DFT results

SnSeS (space group P2/m) was studied in DFT-LDA, where its alloy formation enthalpy from the R-3m parent compounds SnSe2 and SnS2 equals 5.952 meV atom⁻¹.

Al1 As1 B3 Sb3 (space group Pm) was studied in hybrid DFT (HSE06) (remark: doubtful: it includes the strain energy of another functional's geometry), where its E_form equals 0.3 eV atom⁻¹.

Within vdW-DF-cx, Hf1 Pt1 S2 Se2 (space group C2/m) (remark: doubtful: it includes the strain energy of another functional's geometry) is found to have an E_form of -0.9 eV atom⁻¹.

Ga1 Ge1 Mn1 (space group P4/nmm) (-2.4% uniaxial strain along [100], other dimensions held) was studied in BEEF-vdW, where its net magnetic moment μ equals 0.7 Bohr magnetons per atom. Measurements on unstrained Ga1 Ge1 Mn1 (Cu2Sb type, P4/nmm) find a saturation moment per atom of 0.553 μB.